Computed values

compound & system & method & remark & N↑ − N↓ in the atom's Voronoi cell [electrons] \\
\hline
GaAs & N_As-Sn_Ga, charge 0, spin 1/2, about C3v symmetry, nucleus: Ga with 4 As at 2.45 to 2.47 Å, 5.95 Å from the atom with the most spin, mean of 3 alike & r2SCAN on HSE06 geometries & a mean over unlike nuclei or directions & 0.006 \\